Crystal & Space group & Theory & Electronic DOS in a window of about ±0.4 eV centered on the Fermi energy [states/eV per atom] \\
\hline
rhombohedral Hf$_{8}$C$_{4}$N & R$\bar{3}$m & SCAN+rVV10 & 0.339 \\